formula	symmetry	functional	first-shell ⟨d⟩ at the Te site [Å]
ordered Sn0.5Ge0.5Sb2Te4	Cm, monoclinic	DFT (PBE)	3.074
H2 Na2 O1 Te1	Pm, monoclinic	DFT-LDA	1.698
Mn1 P1 Te3	C2, monoclinic	rev-vdW-DF2	2.564
Te4 V3	C2/m, monoclinic	DFT (PBEsol)	2.705